Simulation summary

crystal & space group & functional & result \\
\hline
LaMoN3 & Cmcm & PBEsol & G_VRH 55.79 GPa; polycrystalline Young's modulus (Hill) 147.3 GPa; Poisson's ratio ν_H in the Hill approximation 0.320; longitudinal sound velocity v_l (polycrystalline) 5.829 km s⁻¹; transverse wave speed c_T in a polycrystalline solid 3.001 km s⁻¹ \\
In2BC2 & I4/mmm & PET-OMat-S (machine-learned potential) & G_VRH 48.85 GPa; polycrystalline Young's modulus (Hill) 124.0 GPa; elastic modulus C11 163.9 GPa; elastic modulus C12 31.63 GPa; elastic modulus C13 45.27 GPa; elastic modulus C33 255.1 GPa \\
WNb5C6 & P-6m2 & SevenNet-l3i5 (machine-learned potential) & G_VRH 135.4 GPa; polycrystalline Young's modulus (Hill) 348.5 GPa; elastic modulus C11 429.5 GPa; elastic modulus C12 176.9 GPa; elastic modulus C13 152.0 GPa; elastic modulus C33 670.7 GPa \\
In2BiSbTe4 & P2/m & PET-OMAD-S (machine-learned potential) & G_VRH 17.90 GPa; polycrystalline Young's modulus (Hill) 46.56 GPa; Poisson's ratio ν_H in the Hill approximation 0.301; longitudinal sound velocity v_l (polycrystalline) 2.969 km s⁻¹; transverse wave speed c_T in a polycrystalline solid 1.585 km s⁻¹; θ_D from elastic constants 167.4 K \\
Mg3AuCu2 & P-3m1 & PET-OMat-S (machine-learned potential) & G_VRH 30.99 GPa; polycrystalline Young's modulus (Hill) 81.04 GPa; elastic modulus C11 130.3 GPa; elastic modulus C12 48.02 GPa; elastic modulus C13 33.21 GPa; elastic modulus C33 142.2 GPa \\
ordered Mg0.75Hg0.25O & Cmmm & PBEsol & G_VRH 61.26 GPa; polycrystalline Young's modulus (Hill) 161.7 GPa; Poisson's ratio ν_H in the Hill approximation 0.320; longitudinal sound velocity v_l (polycrystalline) 5.960 km s⁻¹; transverse wave speed c_T in a polycrystalline solid 3.067 km s⁻¹ \\
ordered Hf1.5Ti0.5CN & P4/mmm & PET-OMat-S (machine-learned potential) & G_VRH 172.8 GPa; polycrystalline Young's modulus (Hill) 420.0 GPa; elastic modulus C11 483.6 GPa; elastic modulus C12 163.1 GPa; elastic modulus C13 107.2 GPa; elastic modulus C33 490.3 GPa \\
SrSnSeO6 & P312 & PET-OMat-S (machine-learned potential) & G_VRH 45.47 GPa; polycrystalline Young's modulus (Hill) 117.0 GPa; elastic modulus C11 209.9 GPa; elastic modulus C12 97.23 GPa; elastic modulus C13 42.67 GPa; elastic modulus C33 108.2 GPa \\